crystal, space group, system, method, electron work function [eV]
TaW2Mo2, R-3m, "(0001) surface, 9.1 Å film", HSE03, 4.13